RPBE run on a single N adatom on Au(111) (remark: not checked against measurements) finished: E_ads (vs. isolated atom, negative = bound) = -2.238 eV
harmonic transition-state theory on optB88-vdW//rev-vdW-DF2 run on reaction Ni(acac)2* → Ni(CH3C(O)CHC(CH2)O)(acac)* + H* on Ni/Si-terminated NiSi(111) precovered with 2.6 N(CH3)2 per nm², 1.54 nm² cell, acac: acetylacetonate (remark: the same calculation in rev-vdW-DF2 missed its lab check on clean surfaces' barriers; a lower path, on which other bonds change too, may exist; only an estimate, as no saddle converged; may be too fast, as any rise to the separated fragments isn't counted) finished: log10(s_r) at 300 °C, with s_r the reactive sticking coefficient without blocking by the layer = -9.5
DFT (r2SCAN) run on monoclinic zirconium(IV) oxide (P21/c, no. 14), carbon substitutional on oxygen paired with a silicon substitutional on zirconium, charge -2, at a 4-fold site of O, C1 symmetry, local vibrational mode: the 2nd highest of 2 (remark: the structure may be metastable in r2SCAN; may lie within the host's longitudinal optical band) finished: fraction of the mode's kinetic energy on one O atom 1.66 Å from the defect Si atom = 0.49, fraction of the mode's kinetic energy localized on the defect's C atom = 0.27, fraction of the mode's kinetic energy localized on the defect's Si atom = 0.13, fraction of the mode's kinetic energy on one O atom 1.68 Å from the defect Si atom = 0.03
PBEsol on HSE06 geometries run on β-carborundum, molybdenum substitutional on silicon, 3C polytype, charge +1, spin 1/2, about D2d symmetry, nucleus: Si with 4 C at 1.87 to 1.90 Å, 3.13 Å from the atom with the most spin, mean of 8 alike finished: spin-up minus spin-down electron count in the atom's Voronoi cell = 0.017 electrons
r2SCAN molecular dynamics run on indium gallium zinc oxide, lattice O atom given an initial recoil energy, layered, Ga/Zn-ordered structure, axes b < a < c, bonded to 2 Ga and 2 Zn, 182-atom cell at 0 K, kicked about 3° off the line of one of its bonds, towards that neighbour, 3° from pointing at a bonded neighbour, 82° from the c axis, on a line that passes 0.1 Å from the Ga atom 1.9 Å ahead (remark: may be off, as a trajectory didn't conserve energy well) finished: maximum PKA displacement at a recoil energy of 32.6 eV = 3.17 Å, maximum PKA displacement at a recoil energy of 35.7 eV = 5.05 Å
DFT (r2SCAN) run on non-crystalline In–Ga–Zn oxide with [In]:[Ga]:[Zn] = 3:2:1, O atom (bonded to 2 Ga and 1 Zn; 2.56 Å from the defect) at interstitial H (charge -1; as H on metal; nearest metals Zn at 1.7 Å, Zn at 1.8 Å, Ga at 3.1 Å, Zn at 3.1 Å and Ga at 3.2 Å) (remark: not checked against measurements; a learned potential made the glass; usually not the lowest form at this charge; without the cell's charged background, about 0.2 eV higher per unit of positive charge; with the core hole its sign may differ) finished: initial-state O 1s core-level binding energy shift relative to the O average in the defect-free film = -0.27 eV, initial-state O 1s core-level binding energy shift relative to the same atom in the defect-free structure = -0.36 eV
r2SCAN-D4//ωB97X-D3(BJ) run on the gas-phase protolysis MnCp2 + CH3C(O)OH → Mn(CH3C(O)O)Cp + CpH (remark: the same calculation in ωB97M-V missed its lab check on activation energies; a ground state's spin is unsure) finished: activation enthalpy at 298 K (from separated reactants, sextet path) = -30.7 kJ/mol
DFT (r2SCAN) run on amorphous In-Ga oxide (In:Ga = 1:1), O atom (bonded to 4 Ga; 2.57 Å from the defect) at an O vacancy with one H 3.7 Å away (charge -1; as H on metal; the missing O was bonded to 1 In and 2 Ga; the metals nearest to the vacant site are In at 1.5 Å, In at 2.0 Å, In at 2.4 Å, In at 3.3 Å and Ga at 3.3 Å) (remark: such values missed their lab check; a learned potential made the glass; it may ionize in a larger cell; metals trap two of the electrons, and in HSE06 such forms are almost never as stable as charge +1) finished: NQCC C_Q for ¹⁷O = 3.11 MHz, quadrupolar asymmetry = 0.32
DFT (r2SCAN) run on α-aluminum(III) oxide, calcium substitutional on aluminum paired with a lanthanum substitutional on aluminum, ground-state configuration in each charge state (remark: not checked against measurements) finished: relaxation volume in charge state -1 with the Fermi level at the valence band maximum = 29.6 Å3, V_rel (q = -1, E_F = CBM) = 21.7 Å3, linear strain dependence of the formation energy under in-plane biaxial tension on (001), defect charge -1, Fermi level pinned at the valence band edge = -1078 meV/%, lowest slope of formation energy vs. tensile strain among defect orientations, uniaxial stress along [100], charge -1, Fermi level at the valence band maximum = -406 meV/%, max. dE_f/dε over orientations (uniaxial stress ∥ [100], tensile ε > 0, q = -1, E_F = E_VBM) = -367 meV/%
hybrid DFT (HSE06) run on Si dangling bond (backed by two N and one O) with an added SH near the Si4O5N2/Si(001) interface, 4.1 Å deep in a-Si4O5N2, measured from interface 1 (remark: one site in one model; the site was built around H, so may be tight; a lower structure may be missing; not checked against measurements) finished: binding energy (positive if bound) relative to a free SH radical, charge 0 before and after = 1.13 eV, energy released on binding a free SH radical, E_F at the VBM of Si = 1.13 eV, E_b (>0 bound, free SH radical reference) at midgap E_F of Si = 1.13 eV, SH binding energy vs. the free radical, positive when bound, E_F at the Si CBM = 1.13 eV
binary-encounter-Bethe (BEB) theory on G0W0 levels//ωB97X-D3(BJ) run on gaseous AlMe2Cl, name: chlorodimethylaluminium (DMAC) (remark: not checked against measurements) finished: 12 eV total electron ionisation (EI) cross-section = 0.232 Å², 15 eV total electron ionisation (EI) cross-section = 1.77 Å², 20 eV total electron ionisation (EI) cross-section = 5.11 Å², 30 eV total electron ionisation (EI) cross-section = 9.42 Å², 50 eV total electron ionisation (EI) cross-section = 12.5 Å², 70 eV total electron ionisation (EI) cross-section = 13.0 Å²
LAK on r2SCAN geometries run on amorphous In-Ga-Zn oxide (In:Ga:Zn = 1:3:6), H atom (of a hydroxyl; nearest O at 0.988 and 1.68 Å; its O has Zn at 1.94 Å (which has 5 O), In at 2.19 Å (4 O), Ga at 2.32 Å (5 O)) at interstitial H (charge -1; as a hydroxyl; nearest metals Zn at 2.4 Å, Zn at 2.4 Å, Ga at 2.6 Å, In at 2.7 Å and Ga at 3.0 Å) (remark: such values missed their lab check, which had only other elements; a learned potential made the glass; metals trap two of the electrons, and in HSE06 such forms are almost never as stable as charge +1; includes a lasting rearrangement of the glass) finished: C_Q(²H) = 0.213 MHz, quadrupolar asymmetry = 0.05
r2SCAN molecular dynamics run on initially clean GaAs(110) with 8.9 Cl atoms added per nm², recoil ejection of GaCl3 from the surface, GaCl3 launched as a whole with 0.6829 eV along the outward normal, its Ga having 1 bond to surface Cl and lying 1.78 Å below the outermost atom, 1.35 nm² surface cell, T = 0 K, single trajectory finished: normal component of the GaCl3 kinetic energy after 60.88 fs = 0.54 eV, normal component of the GaCl3 kinetic energy after 136.79 fs = 0.34 eV, normal component of the GaCl3 kinetic energy after 226.1 fs = 0.23 eV, normal component of the GaCl3 kinetic energy after 333.27 fs = 0.16 eV, normal component of the GaCl3 kinetic energy after 471.7 fs = 0.10 eV
HSE06 on r2SCAN geometries run on non-crystalline In-Zn oxide of metal composition In:Zn = 1:5, O atom (bonded to 2 In and 2 Zn; 3.59 Å from the defect) at interstitial H (charge -1; as a hydroxyl; nearest metals Zn at 2.5 Å, Zn at 2.5 Å, Zn at 2.6 Å, Zn at 2.7 Å and In at 2.9 Å) (remark: such values missed their lab check; a learned potential made the glass; it may ionize in a larger cell; metals trap two of the electrons, and in HSE06 such forms are almost never as stable as charge +1; includes a lasting rearrangement of the glass) finished: NQCC C_Q for ¹⁷O = 2.90 MHz
r2SCAN+rVV10//rev-vdW-DF2 run on formation of HCO* and OH* from HCOOH* on ruthenium (0001) precovered with PF3 at an areal density of 2.9 × 10¹⁴ cm⁻², slab cell with a surface area of 1.02 nm² (remark: the same calculation in rev-vdW-DF2 missed its lab check on clean surfaces' barriers; any barrier to entering the layer is left out) finished: E_TS − E(gas-phase reactant) = -0.76 eV
PBEsol on HSE06 geometries run on zincblende GeSi (F-43m, no. 216), chromium substitutional on silicon, an ordered alloy, charge 0, spin 1, about Td symmetry, nucleus: Si with 4 Ge at 2.39 to 2.40 Å, 3.92 Å from the atom with the most spin, mean of 12 alike (remark: may be spin-contaminated; the isotropic part lacks core polarization) finished: Si-29 contact hyperfine constant = -9.29 MHz, A_dip(²⁹Si) (A∥ = A_iso + 2A_dip) = 0.23 MHz
PBE0-D3(BJ)/SMD//B3LYP-D4 run on acid hydrolysis of the Si–N bond in the SiCN cluster model Si(OH)3-N(CH3)SiH3 by aqueous H3O⁺, 3 extra explicit H2O, [etchant] = 1 M, associative pathway (remark: this method missed its lab check; ωB97M-V's Si-N barriers are far below those from measured etch rates) finished: Gibbs free energy of activation ΔG‡ at 25 °C for the greatest climb from the reactants or any previously reached minimum = 34.7 kJ/mol, log10 of the Eyring rate constant per bond (s⁻¹) at 25 °C and 1 M etchant = 6.7
ωB97M-V//r2SCAN+rVV10 run on GaF3(01-12) at its fivefold site, ligand transfer F* + AlH(CH3)2 → H* + AlF(CH3)2, which hands H to a top Ga atom (originally bonded to 5 F), 2.01 nm² cell (remark: r2SCAN+rVV10 missed its lab check on barriers; a barrierless path may exist; a higher saddle may lie on the way; a lower path may exist; the saddle covers only a later part of the step; the saddle covers only part of the step; the saddle may be that of another motion) finished: reverse activation energy from the adsorbed products = 0.43 eV
DFT (r2SCAN) run on amorphous Ga-Zn oxide (Ga:Zn = 1:1), Ga atom (bonded to 4 O; 3.42 Å from the defect) at an O vacancy holding one H (charge -1; as H on metal; the missing O was bonded to 1 Ga and 2 Zn; nearest metals Zn at 1.5 Å, Zn at 2.1 Å, Ga at 2.7 Å, Ga at 2.9 Å and Ga at 3.4 Å) (remark: not checked against measurements; a learned potential made the glass; metals trap two of the electrons; without the cell's charged background, about 0.2 eV higher per unit of positive charge; with the core hole its sign may differ) finished: initial-state Ga 1s core-level binding energy shift relative to the Ga average in the defect-free film = -0.32 eV, initial-state Ga 1s core-level binding energy shift relative to the same atom in the defect-free structure = -0.14 eV
TASK run on Al2=O• dangling bond near the a-Al2O3/1L MoS2 interface, 1.3 Å deep in a-Al2O3, measured from interface 1 (remark: one site in one model; one charge is only metastable; the defect moves or rebonds away from this site; the same calculation in HSE06 missed its lab check) finished: 0/-1 transition energy above the valence-band top of single-layer MoS2 = -0.06 eV
hybrid DFT (HSE06) run on zinc-blende GaP (F-43m), Mg on Ga's site next to Mg on Ga's site, charge -1, spin 1/2, about C2v symmetry, nucleus: Ga with 4 P at 2.31 to 2.37 Å, 2.31 Å from the atom with the most spin, mean of 2 alike (remark: probably depends on the cell's size; the isotropic part lacks core polarization) finished: A_iso(⁶⁹Ga) = -48.5 MHz, b(⁶⁹Ga) (axial hf term, A∥ = a + 2b) = -1.26 MHz
rev-vdW-DF2 run on atomic H adsorbed on RhSi(011) (MnP-type, indexed with b < a < c, Si termination) pre-dosed to 8.8 I per nm², slab cell with a surface area of 1.58 nm² finished: net charge of the adsorbed species by Bader analysis = -0.10 e, Δφ on adsorption = -0.01 eV, highest harmonic vibrational frequency of the adsorbate = 1493 cm-1
r2SCAN+rVV10 run on uncovered (0001) surface of beta-phase Si3N4, etch step SF6(g) → F (on 1 Si) + SF5 (on 1 N and 1 Si) (SF6 breaking its S-F bond), A_cell = 1.50 nm² (remark: the surface is metastable, as it has a lower form; charges from the smooth valence density) finished: total Bader charge of the atoms that came from the gas (after the step, with any gaseous product gone) = -0.75 e
PBEsol (partly with r2SCAN force constants) + T-matrix and Boltzmann transport run on aluminium antimonide (F-43m, no. 216), silicon at an interstitial site, defect charge +2, carrier-phonon scattering not included (remark: the same calculation in r2SCAN missed its lab check on dopants that give free carriers; the defect's scattering is probably a little low) finished: critical defect concentration for a 10% drop in κ_L at 300 K = 9.6e+18 per cm³, critical defect concentration for a 50% drop in κ_L at 300 K = 1.6e+20 per cm³
r2SCAN+rVV10//rev-vdW-DF2 run on Ir(cyclo[CH2CH2CHCHCH2CHCHCH])Cp adsorbed on Ir(100) (remark: the same calculation in rev-vdW-DF2 missed its lab check; an adsorbate's ring lies on the surface, and has nearly left its metal) finished: formation energy referenced to solid Ir and gas-phase CH4 and H2 = 10.81 eV
hybrid DFT (HSE06) run on diamond cubic Si (Fd-3m), Ge on Si's site next to interstitial Cu, net spin 0 μB at charge +1 and 1 μB at charge 0 (remark: depends on the cell's size; such values missed their lab check) finished: reorganisation energy λ for q = +1, starting at the q = 0 equilibrium geometry = 0.01 eV, Huang–Rhys factor S for relaxation in charge state +1 from the geometry of charge state 0 = 0.23, effective vibrational quantum ħΩ at charge +1 along the generalized coordinate Q between charge states +1 and 0 = 35 meV, reorganisation energy λ for q = 0, starting at the q = +1 equilibrium geometry = 0.01 eV, Huang–Rhys factor S for relaxation in charge state 0 from the geometry of charge state +1 = 0.23, effective vibrational quantum ħΩ at charge 0 along the generalized coordinate Q between charge states +1 and 0 = 34 meV
RPBE at r2SCAN's lattice run on hafnium(IV) oxide (Pca21, no. 29), missing oxygen atom paired with hydrogen at an interstitial site, charge -1, at a 4-fold site of O, C1 symmetry, local vibrational mode: the 3rd highest of 3 finished: harmonic vibrational frequency = 1005 cm-1
HSE06 ΔSCF on r2SCAN geometries run on amorphous In-Ga-Zn oxide (In:Ga:Zn = 2:1:3), O atom (neighbours Zn at 1.92 Å (which has 4 O), Zn at 1.97 Å (4 O), In at 2.19 Å (5 O), In at 2.20 Å (6 O); 2.67 Å from the defect) at an O vacancy holding one H (charge +1; as H on metal; the missing O was bonded to 2 In and 2 Zn; nearest metals Zn at 2.0 Å, In at 2.1 Å, In at 2.4 Å, Zn at 2.5 Å and Zn at 3.5 Å) (remark: not checked against measurements; a learned potential made the glass; without the cell's charged background, about 0.2 eV higher per unit of positive charge) finished: O 1s core-level binding energy shift relative to the O average in the defect-free film = 0.48 eV
RPBE on r2SCAN geometries run on nickel monoaluminide (Pm-3m, no. 221), vacancy-mediated migration of yttrium, begun from Y on an Ni site and an Ni vacancy, lowest pair configuration with Y relocated to an Al site (remark: not checked against measurements; may not be converged with the cell's size; the host rearranges differently round the pair and the lone vacancy) finished: solute–vacancy binding enthalpy at 0 K (positive when the pair is bound) = 0.48 eV
rev-vdW-DF2 run on α-cristobalite SiO2(101) with a single-silanol density of 4.9 nm⁻², band of the wag of CH2 bonded to C and Ru (mixed with the bend of OH bonded to Si; the lower in wavenumber of 2 such; one mode per cell) at the reacting site after the step O-H* + Ru(EtCp)(dmpd) → O-Ru(dmpd)* + EtCpH (dmpd = 2,4-dimethylpentadienyl), 1.6 nm² per periodic cell (remark: not checked against measurements; the product may have lower forms) finished: IR intensity per cell from the dynamic dipole normal to the surface = 0.0 km/mol
LAK on r2SCAN geometries run on non-crystalline In-Zn oxide of metal composition In:Zn = 1:2, O atom (bonded to 2 In and 2 Zn at 2.02 to 2.20 Å), defect-free, melt-quenched sample 5 (remark: such values missed their lab check; a learned potential made the glass) finished: NQCC C_Q for ¹⁷O = -3.02 MHz
rev-vdW-DF2 with HSE06 band edges run on magnesium aluminium oxide spinel (Fd-3m, no. 227), nickel at an interstitial site, chemical potentials referenced to the elemental phases (remark: a lower state may be missing; not checked against measurements) finished: defect formation enthalpy with the Fermi energy at midgap = 5.38 eV, thermodynamically stable charge state at E_F = E_VBM + E_g/2 = 2 e